Ca-doped monoclinic ZrO2 (P21/c) with Ca on 3.12% of cation sites and charge-compensating vacancies on 1.56% of O sites (stress-free, Zr31CaO63 SQS supercell, one configuration) was studied in LDA (remark: not checked against measurements), where its mean optical permittivity equals 5.21. Within r2SCAN+rVV10, lanthanum- and aluminum-doped Pca2_1 ZrO2 with the two dopants on 6.25% and 6.25% of the cation sites respectively and 3.12% of the O sites vacant for charge compensation (stress-free, Zr28La2Al2O62 SQS supercell, one configuration) (remark: not checked against measurements; the polar phase is strongly distorted) is found to have a mean optical permittivity of 4.85. (Al, P)-codoped t-HfO2 (P42/nmc) with dopants on 6.25% and 6.25% of cation sites, respectively (stress-free, Hf28Al2P2O64 SQS supercell, one configuration) was studied in PBEsol (remark: not checked against measurements; the tetragonal cell is distorted, and is tetragonal only on average), where its mean optical permittivity equals 4.90. Within LDA, tetragonal (P42/nmc) Hf0.5Zr0.5O2 with Ga on 6.25% of the cation sites and compensating vacancies on 1.56% of the O sites (clamped to the polar phase's (111) plane at +2% biaxial strain, in its own lowest orientation, one quasi-random Hf15Zr15Ga2O63 cell) (remark: not checked against measurements; the tetragonal cell is distorted, and is tetragonal only on average) is found to have a mean optical permittivity of 5.25. Within PBEsol, Te-doped tetragonal ZrO2 (P42/nmc) with 6.25% of the cation sites substituted (stress-free, Zr30Te2O64 SQS supercell, one configuration) (remark: not checked against measurements) is found to have a mean optical permittivity of 5.77. Within PBEsol, P42/nmc-phase Hf0.5Zr0.5O2 with 6.25% Al and 3.12% Si cation substitution, compensated by vacancies on 1.56% of the O sites (stress-free, Zr15Hf14Al2SiO63 SQS supercell, one configuration) (remark: not checked against measurements; the tetragonal cell is distorted, and is tetragonal only on average) is found to have a mean optical permittivity of 5.13. Within LDA, tetragonal (P42/nmc) Hf0.5Zr0.5O2 with Ge on 3.12% of the cation sites (stress-free, one quasi-random Zr16Hf15GeO64 cell) (remark: not checked against measurements) is found to have a mean optical permittivity of 5.39. Si-doped tetragonal HfO2 (P42/nmc) with 6.25% of the cation sites substituted (film constrained in plane to the (111) net of the polar phase, biaxially strained by +1%, own lowest-energy orientation, alloy modeled by one Hf30Si2O64 SQS) was studied in LDA (remark: not checked against measurements; the tetragonal cell is distorted, and is tetragonal only on average), where its mean optical permittivity equals 5.04. polar orthorhombic (Pca21) HfO2 with B on 6.25% of the cation sites and compensating vacancies on 1.56% of the O sites (stress-free, Hf30B2O63 SQS supercell, one configuration) was studied in HSE06 (remark: not checked against measurements), where its mean optical permittivity equals 4.27. charge-compensated Ga-doped tetragonal ZrO2 (P42/nmc) with Ga on 6.25% of cation sites and vacancies on 1.56% of O sites (film constrained in plane to the (111) net of the polar phase, biaxially strained by -3%, own lowest-energy orientation, alloy modeled by one Zr30Ga2O63 SQS) was studied in r²SCAN (remark: not checked against measurements; the tetragonal cell is distorted, and is tetragonal only on average), where its mean optical permittivity equals 4.88. polar orthorhombic (Pca21) Hf0.5Zr0.5O2 with Nd on 12.5% of the cation sites and compensating vacancies on 3.12% of the O sites (stress-free, Hf14Zr14Nd4O62 SQS supercell, one configuration) was studied in LDA (remark: not checked against measurements), where its mean optical permittivity equals 5.19. Within PBEsol, charge-compensated Gd-doped tetragonal Hf0.5Zr0.5O2 (P42/nmc) with Gd on 6.25% of cation sites and vacancies on 1.56% of O sites (film constrained in plane to the (111) net of the polar phase, biaxially strained by +2%, own lowest-energy orientation, alloy modeled by one Hf15Zr15Gd2O63 SQS) (remark: not checked against measurements; the tetragonal cell is distorted, and is tetragonal only on average) is found to have a mean optical permittivity of 5.21. charge-compensated Al-doped tetragonal HfO2 (P42/nmc) with Al on 6.25% of cation sites and vacancies on 1.56% of O sites (film constrained in plane to the (001) net of the polar phase, biaxially strained by +1%, own lowest-energy orientation, alloy modeled by one Hf30Al2O63 SQS) was studied in r2SCAN+rVV10 (remark: not checked against measurements; the tetragonal cell is distorted, and is tetragonal only on average), where its mean optical permittivity equals 4.60. Within r²SCAN, tetragonal (P42/nmc) ZrO2 with Ge on 6.25% of the cation sites and uncompensated vacancies on 3.12% of the O sites (stress-free, one quasi-random Zr30Ge2O62 cell) (remark: not checked against measurements) is found to have a mean optical permittivity of 5.16. charge-compensated La-doped tetragonal HfO2 (P42/nmc) with La on 6.25% of cation sites and vacancies on 1.56% of O sites (film constrained in plane to the (111) net of the polar phase, biaxially strained by +1%, own lowest-energy orientation, alloy modeled by one Hf30La2O63 SQS) was studied in LDA (remark: not checked against measurements; the tetragonal cell is distorted, and is tetragonal only on average), where its mean optical permittivity equals 5.12. Within HSE06, tetragonal (P42/nmc) HfO2 with Ce on 6.25% of the cation sites, with the dopants filling adjacent cation planes in turn, normal to the polar phase's b axis (stress-free, Hf30Ce2O64 cell) (remark: not checked against measurements) is found to have a mean optical permittivity of 4.54. m-phase ZrO2 (P21/c) containing lutetium at 12.5% and niobium at 12.5% of all cations (stress-free, Zr24Lu4Nb4O64 SQS supercell, one configuration) was studied in r2SCAN+rVV10 (remark: not checked against measurements), where its mean optical permittivity equals 5.01. Within LDA, monoclinic (P21/c) ZrO2 with Al on 12.5% of the cation sites and Mo on 6.25% of the cation sites (stress-free, one quasi-random Zr26Al4Mo2O64 cell) (remark: not checked against measurements) is found to have a mean optical permittivity of 5.34. monoclinic (P21/c) HfO2 where Ta occupies 12.5% of the cation sites and N occupies 6.25% of the anion sites (stress-free, Hf28Ta4O60N4 SQS supercell, one configuration) was studied in PBEsol (remark: not checked against measurements), where its mean optical permittivity equals 5.34. Within HSE06, polar orthorhombic (Pca21) ZrO2 with Ni on 9.38% of the cation sites and compensating vacancies on 4.69% of the O sites (stress-free, Zr29Ni3O61 SQS supercell, one configuration) (remark: not checked against measurements) is found to have a mean optical permittivity of 4.58. m-phase HfO2 (P21/c) containing calcium at 6.25% and molybdenum at 6.25% of all cations (stress-free, Hf28Ca2Mo2O64 SQS supercell, one configuration) was studied in PBEsol (remark: not checked against measurements), where its mean optical permittivity equals 5.23. tetragonal (P42/nmc) HfO2 with Zr on 50% of the cation sites, with the dopants filling adjacent cation planes in turn, normal to the polar phase's b axis (stress-free, Hf16Zr16O64 cell) was studied in PBEsol (remark: not checked against measurements), where its mean optical permittivity equals 5.38. tetragonal (P42/nmc) ZrO2 with Ag on 6.25% of the cation sites and compensating vacancies on 4.69% of the O sites (stress-free, one quasi-random Zr30Ag2O61 cell) was studied in PBEsol (remark: not checked against measurements), where its mean optical permittivity equals 5.54. Within r²SCAN, P21/c ZrO2 co-doped with 3.12% Gd and 3.12% Sc on the cation sublattice, charge-compensated by vacancies on 1.56% of O sites (stress-free, Zr30GdScO63 SQS supercell, one configuration) (remark: not checked against measurements) is found to have a mean optical permittivity of 4.79. Dy-doped monoclinic Hf0.5Zr0.5O2 (P21/c) with Dy on 12.5% of cation sites and charge-compensating vacancies on 3.12% of O sites (stress-free, Hf14Zr14Dy4O62 SQS supercell, one configuration) was studied in r²SCAN (remark: not checked against measurements), where its mean optical permittivity equals 4.57. Within HSE06, polar orthorhombic (Pca21) HfO2 with Pr on 12.5% of the cation sites and compensating vacancies on 3.12% of the O sites (stress-free, Hf28Pr4O62 SQS supercell, one configuration) (remark: not checked against measurements; the polar phase is strongly distorted) is found to have a mean optical permittivity of 4.34. Within LDA, (Sc, Ta)-codoped t-ZrO2 (P42/nmc) with dopants on 6.25% and 6.25% of cation sites, respectively (stress-free, Zr28Sc2Ta2O64 SQS supercell, one configuration) (remark: not checked against measurements) is found to have a mean optical permittivity of 5.60. Within LDA, P42/nmc-phase ZrO2 with 1.56% O-site vacancies left uncompensated (no external stress, supercell composition Zr32O63) (remark: not checked against measurements) is found to have a mean optical permittivity of 5.87. Co-doped monoclinic Hf0.5Zr0.5O2 (P21/c) with Co on 3.12% of cation sites and charge-compensating vacancies on 1.56% of O sites (stress-free, Zr16Hf15CoO63 SQS supercell, one configuration) was studied in PBEsol (remark: not checked against measurements), where its mean optical permittivity equals 5.15. Within r2SCAN+rVV10, P42/nmc-phase ZrO2 whose cation sites are 3.12% La and whose anion sites are 1.56% Cl (stress-free, Zr31LaO63Cl SQS supercell, one configuration) (remark: not checked against measurements; the tetragonal cell is distorted, and is tetragonal only on average) is found to have a mean optical permittivity of 5.05. polar orthorhombic (Pca21) Hf0.5Zr0.5O2 with V on 12.5% of the cation sites and compensating vacancies on 3.12% of the cation sites (stress-free, one quasi-random Zr14Hf13V4O64 cell) was studied in r²SCAN (remark: not checked against measurements; the polar phase is strongly distorted), where its mean optical permittivity equals 5.07. Er-doped monoclinic Hf0.5Zr0.5O2 (P21/c) with Er on 12.5% of cation sites and charge-compensating vacancies on 3.12% of O sites (stress-free, Hf14Zr14Er4O62 SQS supercell, one configuration) was studied in r²SCAN (remark: not checked against measurements), where its mean optical permittivity equals 4.56.